According to MEAM (force field), intermetallic MnCoNi2 (No. 47) (under uniaxial strain of +0.75% in the [010] direction) has a total energy per atom referenced to zero strain of 0.266 meV atom⁻¹ and a uniaxial normal stress (compression negative) of 1.015 GPa.
At the MACE-MPA-0 (machine-learned potential) level, intermetallic Ru5Co (No. 164) (-3% (0001) biaxial strain) shows a total energy per atom referenced to zero strain of 57.13 meV atom⁻¹ and a direction-averaged in-plane stress σip (positive for tension) of -23.70 GPa.
At the r2SCAN+D3(BJ) level, W2Ta2Se7Te (No. 1) (+2.4% axial strain along [001] at fixed cross-section) shows a total energy per atom referenced to zero strain of 4.172 meV atom⁻¹ and a uniaxial normal stress (compression negative) of 3.124 GPa.
According to MACE-MPA-0 (machine-learned potential), the zinc cadmium selenide ZnCdSe2 (No. 156) (+3.6% (0001) biaxial strain, out-of-plane dimension fixed) has a total energy per atom referenced to zero strain of 21.50 meV atom⁻¹ and a direction-averaged in-plane stress σip (positive for tension) of 3.309 GPa.